{"compound": "Ta monomer on Re(0001)", "method": "r²SCAN+rVV10", "nearest-neighbor Re distance at the saddle point of the minimum-barrier hop [Å]": 2.40, "zTS − z_top(clean) for the lowest-barrier hop [Å]": 1.89, "atoms-in-molecules (AIM) charge at the saddle point of the minimum-barrier hop [e]": 0.60, "absolute Hirshfeld spin moment of the adatom at the saddle point of the easiest hop [Bohr magnetons]": 0.00}